Computed values

zinc-blende GaAs in F-43m, C interstitial, charge 0, spin 1, about Cs symmetry, nucleus: Ga with 4 As at 2.41 to 2.44 Å, 3.52 Å from the atom with the most spin, mean of 2 alike by DFT-HSE06 (remark: the isotropic part lacks core polarization) -> principal ⁶⁹Ga hyperfine value (smallest in size) 53.9 MHz, principal ⁶⁹Ga hyperfine value (middle in size) 54.6 MHz, principal ⁶⁹Ga hyperfine value (largest in size) 71.6 MHz
3-layer stack of BN in Ab Bc Ab stacking, sites labeled bottom to top, uppercase for anions and lowercase for cations by rev-vdW-DF2 with spin-orbit coupling (remark: not checked against measurements) -> valence band maximum relative to the vacuum above (at K) -6.030 eV, share of the valence band maximum on layer 1 from the bottom 50 %, share of the valence band maximum on layer 2 from the bottom 0.00 %, share of the valence band maximum on layer 3 from the bottom 50 %, conduction band minimum relative to the vacuum above (at M) -1.685 eV, share of the conduction band minimum on layer 1 from the bottom 17 %
O vacancy with 2 H added, near the interface between amorphous SiO$_{2}$ and the amorphous InGaZnO$_{4}$ beneath it (model 2), 1.7 Å into the a-SiO$_{2}$ from interface 1 by HISS (remark: one site in one model; includes a wider rearrangement of the stack; the passivant doesn't stay bonded at the defect; its depth differs with its charge; not checked against measurements) -> binding energy (positive if bound) relative to 2 free H atoms (charge +2 before and after) 5.84 eV
the gas-phase dissociative ionization e⁻ + WH2Cl3 → WHCl3⁺ + H + 2 e⁻ by PBE0-D3(BJ)//ωB97X-D3(BJ) (remark: not checked against measurements; a structure keeps a stray imaginary mode) -> thermochemical threshold energy at 0 K 10.34 eV
amorphous multicomponent oxide with In, Ga and Zn cations in a mole ratio of 5:1:6, O atom (neighbours Zn at 1.87 Å (which has 4 O), Zn at 1.96 Å (4 O), In at 2.10 Å (5 O); H at 2.27 Å; 2.27 Å from the defect) at interstitial H (charge 0; as H on metal; nearest metals Zn at 1.8 Å, Zn at 1.8 Å, In at 2.1 Å, Zn at 2.9 Å and In at 3.5 Å) by HSE06 on r²SCAN geometries (remark: a learned potential made the glass; the structure isn't a minimum in HSE06; this form is never the stable one in HSE06) -> isotropic ¹⁷O hyperfine coupling -25.2 MHz, principal ¹⁷O hyperfine value (smallest in size) -0.6 MHz, principal ¹⁷O hyperfine value (middle in size) -0.9 MHz, principal ¹⁷O hyperfine value (largest in size) -74.1 MHz
Si-rich a-SiN:H with 13 at.% H (Si$_{52}$N$_{56}$H$_{16}$ model), reaction Si-Si + HF → Si-F + H-Si of one molecule with one Si-Si bond, at one 2.56 Å bond picked for a low transition state, with the attacked Si bonded to 1 H, 2 N and 1 Si, and the leaving Si to 1 N and 3 Si at angles of 89°, 118° and 126° to the bond by r²SCAN on r²SCAN+rVV10 geometries (remark: not checked against measurements; the glass is a bond-switching model) -> energy of the molecule beside the bond before it reacts (relative to the free gas and the empty glass) -0.58 eV
hydroxylated m-ZrO$_{2}$(-111) with 4.5 bridging OH/nm², butanethiol adsorbed, 1.33 nm² supercell by HSE06-D3(BJ)//r²SCAN+rVV10 (remark: not checked against measurements; includes a rearrangement of the surface) -> molecular adsorption energy (negative if bound) -1.36 eV
an isolated pair of neutral Ca and Sc atoms, lowest electronic state found by scalar-relativistic r²SCAN -> energy of the next electron configuration found above the lowest (1.1 Å apart) 0.49 eV, energy of the next electron configuration found above the lowest (1.2 Å apart) 0.49 eV, energy of the next electron configuration found above the lowest (1.3 Å apart) 0.50 eV, energy of the next electron configuration found above the lowest (1.4 Å apart) 0.52 eV, energy of the next electron configuration found above the lowest (1.5 Å apart) 0.55 eV, energy of the next electron configuration found above the lowest (1.6 Å apart) 0.46 eV
H-covered Ge(111), reaction Ge2H6(g) + H* → GeH3* + GeH4(g) (exchange with a surface group; the molecule's Ge atom gives one of its own H atoms to the leaving group, and takes the surface's) at a surface Ge atom, 1.25 nm² surface cell by ωB97M-V//r²SCAN+rVV10 with a CCSD(T) cluster correction (remark: not checked against measurements; the saddle covers only part of the step) -> activation barrier (from the adsorbed state) 1.66 eV, transition-state energy (relative to the separated reactants) 1.37 eV, reverse barrier (from the adsorbed products) 1.89 eV, overall barrier (largest rise from any state to a later one, desorption included) 1.66 eV
the gas-phase dissociative electron attachment e⁻ + AsH2(tBu) → AsH2⁻ + tBu by B2GP-PLYP-D3(BJ)//ωB97X-D3(BJ) (remark: not checked against measurements) -> thermochemical threshold energy at 0 K 1.26 eV
elementary step CCHCHCHC* → CCHCHCC* + H* on NiAl(110) (Al/Ni termination, O precoverage 8.5 nm⁻²), surface cell area 0.94 nm² by harmonic transition-state theory on rev-vdW-DF2 (remark: this method missed its lab check on clean surfaces' barriers; the layer rearranges into a higher form than its reference, and a lower one may exist; the surface itself rearranges) -> log10 of the forward rate constant in s⁻¹ (200 °C) -11.5, log10 of the forward rate constant in s⁻¹ (300 °C) -7.2, log10 of the forward rate constant in s⁻¹ (400 °C) -4.1, log10 of the backward rate constant in s⁻¹ (300 °C, per site at unit coverages) 3.5
monoclinic HfO$_{2}$ in P2$_{1}$/c, As-on-Hf substitution, charge-state-specific ground-state geometry by DD-r²SCAN (remark: not checked against measurements) -> lowest principal value of the elastic dipole (positive if it expands the crystal) (charge +1, Fermi level at the valence band top) -20.1 eV, middle principal value of the elastic dipole (positive if it expands the crystal) (charge +1, Fermi level at the valence band top) -6.3 eV, highest principal value of the elastic dipole (positive if it expands the crystal) (charge +1, Fermi level at the valence band top) 3.5 eV
scandium-doped Hf$_{0.5}$Zr$_{0.5}$O$_{2}$ in the polar Pca2_1 phase, Sc on 6.25% of cation sites with compensating V_O on 1.56% of O sites, unstressed, one Hf$_{15}$Zr$_{15}$Sc$_{2}$O$_{63}$ SQS, uniform polarization inversion, SA-type oxygen displacement across the cation planes, Pbcm structure on the path by DFT-r2SCAN (remark: not checked against measurements) -> switching barrier 159.9 meV per formula unit, energy of the reversed state relative to the start, with the dopants left in place 2.6 meV per formula unit, spontaneous polarization (half the charge switched along c) 67.9 μC/cm²
tetragonal (P42/nmc) Hf0.5Zr0.5O2 with Y on 6.25% of the cation sites, compensating vacancies on 1.56% of the O sites and uncompensated vacancies on 1.56% of the O sites, stress-free, one quasi-random Hf15Zr15Y2O62 cell by HSE06 on r²SCAN+rVV10 geometries (remark: not checked against measurements) -> calculated band gap (counting any defect levels) 2.26 eV
clean tungsten (110) surface, reaction [C2H3O2]* + HfCpCl3 → Cl* + [C2H3O2]Hf(C5H5)Cl2* (HfCpCl3 = trichloro(cyclopentadienyl)hafnium) at a full inhibitor layer of acetic acid (bound by AcOH → C2H3O2* + ½ H2; 7.4 per nm²), less one molecule per cell,, 1.48 nm² supercell by r²SCAN+rVV10 (remark: not checked against measurements; a product has no bond to the surface, and might desorb) -> reaction energy (from the separated reactants to the adsorbed products) 0.27 eV
LaRu$_{2}$As$_{2}$ in I4/mmm, DFT-r2SCAN optimised crystal structure by PBEsol + Boltzmann transport with a constant relaxation time (remark: the same calculation in r2SCAN missed its lab check on Hall coefficients for a constant mean free path; so anisotropic that a polycrystal's value can lie far from the mean) -> ordinary weak-field Hall coefficient at 295 K (negative if electron-like) (field along a) 2.10 ×10⁻¹⁰ m³/C, ordinary weak-field Hall coefficient at 295 K (negative if electron-like) (field along c) -4.84 ×10⁻¹⁰ m³/C, ordinary weak-field Hall coefficient at 295 K (negative if electron-like) (averaged over directions) -0.217 ×10⁻¹⁰ m³/C
cubic BAs in F-43m, Cu interstitial, net charge +1 per defect, number density 1 x 10^20/cm^3, scattering by free charge carriers excluded by r²SCAN + T-matrix and Boltzmann transport (remark: this method missed its lab check on dopants that give free carriers) -> lattice thermal conductivity at 200 K 209 W/(m K), lattice thermal conductivity at 400 K 137 W/(m K), lattice thermal conductivity at 600 K 109 W/(m K)
stack of monoclinic HfO2(001) between TiN(111) electrodes, interface (2) by LAK (remark: one small model of the interface; the same calculation in HSE06 failed its lab check on electron barriers) -> hole barrier from the Fermi level to the oxide's VBM 3.76 eV
amorphous InGaZnO4, O atom (bonded to 2 In and 1 Ga; 2.10 Å from the defect) at interstitial H (charge -1; as a hydroxyl; nearest metals Ga at 2.7 Å, In at 2.8 Å, In at 2.8 Å, Zn at 2.9 Å and In at 2.9 Å) by LAK on r²SCAN geometries (remark: such values missed their lab check; a learned potential made the glass; it may ionize in a larger cell; metals trap two of the electrons, and in HSE06 such forms are almost never as stable as charge +1) -> quadrupole coupling C_Q of ¹⁷O 4.62 MHz
the third transition state in the aqueous cleavage of the Si-N bond of SiH(NH2)2-NHSiH3 (a cluster model of hydrogen-rich nitride or polysilazane) by acid hydrolysis with H3O⁺, 3 further explicit waters, etchant at 1 mol/L, associative path; at this point: 2 H transfers by ωB97M-V/SMD//B3LYP-D4 -> Si-N Wiberg bond order (bond to the leaving group) 0.76, intrinsic atomic orbital charge on the central Si 1.52 e, intrinsic atomic orbital charge on the leaving N -1.18 e
asymmetric 44.4° grain boundary (1 -11 5)/(-1 -1 1) (Σ21) in fcc Rh by PBEsol + Landauer transport (remark: the same calculation in r2SCAN missed its lab check) -> specific resistance 0.443 fΩ m², mean electron reflection probability (incident from the (1 -11 5) grain) 51.8 %, mean electron reflection probability (incident from the (-1 -1 1) grain) 48.7 %, Landauer conductance per area 1.133 ×10¹⁵ S/m²
the reaction CH2CHCCH2* + O* → CH2CCHCH* + OH* on Ru(10-15) by harmonic transition-state theory on rev-vdW-DF2 (remark: this method missed its lab check on barriers) -> log10 of the forward rate constant in s⁻¹ (200 °C, per site at unit coverages) -1.6, log10 of the forward rate constant in s⁻¹ (300 °C, per site at unit coverages) 0.9, log10 of the forward rate constant in s⁻¹ (400 °C, per site at unit coverages) 2.7, log10 of the backward rate constant in s⁻¹ (300 °C, per site at unit coverages) 0.9
H + MoO$_{2}$Cl$_{2}$ → HCl + MoO$_{2}$Cl (abstraction, gas phase) by transition-state theory with Eckart tunneling on ωB97M-V//ωB97X-D3(BJ) (remark: not checked against measurements; a lower saddle may exist) -> log10 of the reaction probability per collision (100 °C, high-pressure limit) -4.7, log10 of the reaction probability per collision (200 °C, high-pressure limit) -4.2, log10 of the reaction probability per collision (300 °C, high-pressure limit) -3.8, log10 of the reaction probability per collision (400 °C, high-pressure limit) -3.5
Cl on O's site in a stack of amorphous HfO2 between Pt(111) electrodes, 2.1 Å from the electrode's outer plane at interface 1, at a site bonded to 2 Hf + 1 Pt, 9.9×10¹³ per cm² by DFT-r2SCAN (remark: one site in one model; includes another atom's leaving its site) -> number of Bader electrons that the electrode gains from the defect 0.41, length of the Cl atom's shortest bond, to Pt 2.32 Å, Bader charge of the Cl atom -0.57 e
an isolated pair of neutral Zn and Lu atoms, lowest electronic state found by scalar-relativistic r²SCAN -> highest occupied orbital energy (0.35 Å apart) -5.49 eV, highest occupied orbital energy (0.4 Å apart) -6.63 eV, highest occupied orbital energy (0.45 Å apart) -6.68 eV, highest occupied orbital energy (0.5 Å apart) -5.33 eV, highest occupied orbital energy (0.6 Å apart) -4.81 eV, highest occupied orbital energy (0.7 Å apart) -3.78 eV
amorphous multicomponent oxide with In, Ga and Zn cations in a mole ratio of 3:1:1, O atom (bonded to 1 In and 2 Ga; 3.69 Å from the defect) at interstitial H (charge +1; as a hydroxyl; nearest metals Zn at 2.4 Å, In at 2.6 Å, Ga at 2.7 Å, In at 3.1 Å and In at 3.1 Å) by LAK on r²SCAN geometries (remark: such values missed their lab check; a learned potential made the glass) -> quadrupole coupling C_Q of ¹⁷O 4.73 MHz
Ga$_{2}$O$_{3}$ (amorphous), Ga atom (with a share of the trapped electrons; neighbours O at 1.92, 1.95 and 1.97 Å; nearest metal Ga at 2.36 Å; 2.71 Å from the defect) at an O vacancy holding one H (charge -1; as H on metal; the missing O was bonded to 3 Ga; nearest metals Ga at 1.7 Å, Ga at 1.9 Å, Ga at 2.2 Å, Ga at 2.7 Å and Ga at 3.2 Å) by DFT-r2SCAN (remark: a learned potential made the glass; metals trap two of the electrons, and in HSE06 such forms are almost never as stable as charge +1) -> gain of s electrons in the atom's sphere (relative to the same atom without the defect) 0.16
prereaction complex for the ligand exchange MoBr$_{4}$(g) + AlH(CH$_{3}$)$_{2}$(g) → MoHBr$_{3}$(g) + Al(CH$_{3}$)$_{2}$Br(g), total spin 1 by ωB97X-D3(BJ) -> net spin population on the first reactant's atoms 1.93
transition state of the gas-phase ligand exchange Pt(MeCp)(CH3)3 + AlCl3 → Pt(CH3)3Cl + Al(MeCp)Cl2, 2-step reaction in the singlet state, step 1 by ωB97X-D3(BJ) -> magnitude of the imaginary frequency 77 cm-1, total Hirshfeld charge on the first reactant's atoms 0.38 e
OH(ads) on Ti$_{5}$Si$_{3}$(0001), mixed Si–Ti termination, surface cell area 1.44 nm² by optB88-vdW//rev-vdW-DF2 (remark: not checked against measurements) -> mean formation energy per adsorbate (2.1 per nm², against H2O(g) and H2(g)) -2.38 eV
m-HfO$_{2}$ (space group P21/c) with substitutional La at 6.25% of cation sites and F at 3.12% of anion sites, fully relaxed, single Hf$_{30}$La$_{2}$O$_{62}$F$_{2}$ SQS by DFT (LDA) (remark: not checked against measurements) -> shortest edge of the pseudocubic cell 5.105 Å, middle edge of the pseudocubic cell 5.171 Å, longest edge of the pseudocubic cell 5.250 Å
transition state 2 of the aqueous-phase Ga(OH)F(H$_{2}$O)-OGa(OH)$_{2}$(H$_{2}$O) + H$_{3}$PO$_{4}$ reaction (Ga–O scission, cluster model of Ga$_{2}$O$_{3}$), 3 further explicit waters, etchant at 1 mol/L, a path on which the metal first binds the new group; at this point: Ga-O breaks by ωB97M-V/SMD//B3LYP-D4 -> Ga-O Wiberg bond order (bond to the leaving group) 0.13, intrinsic atomic orbital charge on the central Ga 1.45 e, intrinsic atomic orbital charge on the leaving O -0.85 e